Calculated properties

MgLiAgTiSe4 [I-4]
functional: LDA
formation energy referenced to the I-4 phases of MgAg2TiSe4 and MgLi2TiSe4: -2.930 meV per atom